Simulation summary

With r2SCAN+rVV10, we obtain for Fm-3m Al(110) on Pm-3m NbRh3(110), fit 3 a work of separation of 5.89 J/m², a shortest distance across of 2.50 Å and a contact potential of -0.358 eV.
Calculations on Pd2Si on InP (001) with r2SCAN with HSE06 band edges (remark: this method failed a lab check: a barrier's change between two contacts on one III–V crystal; this method failed a lab check: a barrier's change between two nitrides or other such compounds on Si or Ge) yield an electron barrier of 0.349 eV and a hole barrier of 0.987 eV.
Calculations on Nb (110) (Im-3m)/CaSnO3 (010) (Pnma), lattice match 4 with r2SCAN+rVV10 yield a shortest distance across of 1.99 Å and an interface dipole of 0.802 eV.
With r2SCAN+rVV10, we obtain for Im-3m Li(110) on P6/mmm TaB2(10-12), fit 4 a work of separation of 2.53 J/m², a shortest distance across of 2.18 Å and a contact potential of -1.78 eV.
Calculations on Pnma IrGe(011) on P212121 BaSiO3(001) with r2SCAN+rVV10 (remark: this method failed a lab check: work of separation) yield a work of separation of 1.04 J/m².
With r2SCAN+rVV10, we obtain for ZrSi2 (010) (Cmcm)/Si2CN4 (100) (Aea2) a shortest distance across of 2.11 Å and an interface dipole of -1.15 eV.
With r2SCAN+rVV10, we obtain for a BiITe/PtSeS van der Waals heterostructure a binding energy of 13.4 meV/Å², a spacing of 3.45 Å and an interface dipole of -0.195 eV.
Calculations on ZrB2 (10-11) (P6/mmm)/TiSe2 (0001) (P-3m1) with r2SCAN+rVV10 yield a work of separation of 1.17 J/m², a shortest distance across of 2.16 Å and a contact potential of -1.39 eV.
With r2SCAN+rVV10, we obtain for LuTe3 in bilayer form a normal stiffness of 54.7 GPa/nm, a shear stiffness of 14.3 GPa/nm and a gap between the layers' outermost nuclei of 3.73 Å.
Calculations on Au (100) (Fm-3m)/SrBiO3 (010) (P21/c), lattice match 2 with r2SCAN+rVV10 (remark: this method failed a lab check: work of separation) yield a work of separation of 1.30 J/m².
With r2SCAN+rVV10 with HSE06 band edges, we obtain for the Au (100) (Fm-3m)/YSF (0001) (P63/mmc) contact, lattice match 4 (remark: this method failed a lab check: a barrier's change between two metals on one substrate) an electron barrier of 2.16 eV and a hole barrier of 1.37 eV.
Calculations on As (0001) (R-3m)/WS2 (0001) (P63/mmc) with r2SCAN+rVV10 (remark: this method failed a lab check: work of separation) yield a work of separation of 0.296 J/m².
Calculations on Pd (111) (Fm-3m)/Al2O3 (0001) (R-3c) with r2SCAN+rVV10 yield a shortest distance across of 2.47 Å and an interface dipole of 0.642 eV.
With r2SCAN+rVV10, we obtain for Ag (111) deposited on Y2SiO5 (−111) (remark: this method failed a lab check: a work of adhesion's change between two substrates) a work of separation of 0.780 J/m², a work of adhesion (at most twice the metal's surface energy) of 0.780 J/m² and a contact angle of 112 degrees.
With r2SCAN+rVV10 with HSE06 band edges, we obtain for the Cu2HgSiSe4 (110) (Pmn21)/ZrO2 (101) (P42/nmc) heterojunction a valence offset (film less substrate) of 2.90 eV and a conduction offset (film less substrate) of -1.75 eV.
With r2SCAN+rVV10 with HSE06 band edges, we obtain for P42/mnm RuO2(110) on Pa-3 MgSe2(100) (remark: this method failed a lab check: a barrier's change between two metals on one substrate) an electron barrier of 2.24 eV and a hole barrier of 0.429 eV.
Calculations on Cu (111) (Fm-3m)/MgGeAs2 (001) (I-42d) with r2SCAN+rVV10 (remark: this method failed a lab check: work of separation) yield a work of separation of 1.79 J/m².
Calculations on Ag3Ni on amorphous HfO2 with r²SCAN (remark: a learned potential made the glass; this method failed a lab check: effective work function on HfO₂) yield an effective work function of 4.14 eV.
Calculations on GaN (11-20) (P63mc)/GdTaO4 (001) (P2/c) with r2SCAN+rVV10 yield a work of separation of 2.48 J/m², a shortest distance across of 1.87 Å and an interface dipole of -0.457 eV.
With r2SCAN+rVV10, we obtain for C (0001) (P63/mmc)/MgSe (100) (Fm-3m) a shortest distance across of 3.62 Å and an interface dipole of -0.296 eV.
Calculations on Cmmm BiTi8O7(010) on P4/mmm PdHg(110) with r2SCAN+rVV10 yield a work of separation of 1.82 J/m², a shortest distance across of 2.72 Å and a contact potential of -1.31 eV.
With r2SCAN+rVV10 with HSE06 band edges, we obtain for BiOCl on BiOI (remark: this method failed a lab check: barrier for holes) a hole barrier from the lower sheet into the upper of 1.37 eV.
With r2SCAN+rVV10, we obtain for Fddd InOF(100) on I-42d CuGaSe2(110) a work of separation of 0.866 J/m², a shortest distance across of 1.86 Å and an interface dipole of 0.897 eV.
With r2SCAN+rVV10, we obtain for Pm-3m Ca3BiN(110) on Fd-3m Si(110) a work of separation of 1.55 J/m², a shortest distance across of 1.75 Å and an interface dipole of -3.46 eV.
With r2SCAN+rVV10, we obtain for CaSnO3 (100) (Pnma)/CuGaSe2 (110) (I-42d) a work of separation of 1.18 J/m², a shortest distance across of 1.90 Å and an interface dipole of -0.669 eV.
With r2SCAN+rVV10 with HSE06 band edges, we obtain for the Ca3SnO (100) (Pm-3m)/RbBr (100) (Fm-3m) heterojunction a valence offset (film less substrate) of 5.60 eV and a conduction offset (film less substrate) of 0.480 eV.
Calculations on RuIn3 (101) (P42/mnm)/GaAs (110) (F-43m) with r2SCAN+rVV10 yield a work of separation of 1.39 J/m², a shortest distance across of 2.52 Å and an interface dipole of -0.505 eV.
Calculations on NbIr (101) (P4/mmm)/MgO (100) (Fm-3m) with r2SCAN+rVV10 (remark: this method failed a lab check: work of separation) yield a work of separation of 1.65 J/m².
With an optimally tuned hybrid (PBE-based, with a spin-orbit correction), we obtain for AlTaO4 [C2/m] a theoretical excess of the least direct gap over the band gap, by the optimally tuned hybrid of 0.32 eV.
With r2SCAN+rVV10 with HSE06 band edges, we obtain for the BaI2 (101) (Pnma)/Al2O3 (01-12) (R-3c) heterojunction a valence offset (film less substrate) of 1.65 eV and a conduction offset (film less substrate) of -2.65 eV.
With r²SCAN, we obtain for MnPtAl [P63/mmc] a largest atomic moment of 3.96 μB, a magnetisation of 1.045 T, a size of the spin polarisation at Fermi level of 1 % and a lead of parallel spins over the best other order of 5 meV per magnetic atom.
With r²SCAN, we obtain for Mn3Co4Ge [I4/mmm] a strain at the best match to MgO(001) that keeps its symmetry of 4.7 %, a smallest cell that fits MgO(001) within 2% of 71 Å², a strain at the best simple match to MgO(001) that keeps its symmetry of 4.7 % and a strain at the best simple match to MgO(001) of 4.7 %.